Simulation summary

Calculations on an O vacancy with added F near the interface of amorphous Hf0.5Zr0.5O2 on amorphous SiO2 (0.3 Å into the amorphous Hf0.5Zr0.5O2 from interface 1) with r2SCAN (remark: one site in one model; shallow levels aren't counted; includes a wider rearrangement of the stack; its depth differs with its charge) yield a stable charge state at the VBM of amorphous Hf<sub>0.5</sub>Zr<sub>0.5</sub>O<sub>2</sub> of 1 e and a charge state of lowest formation energy at the conduction band minimum of amorphous Hf<sub>0.5</sub>Zr<sub>0.5</sub>O<sub>2</sub> of -1 e.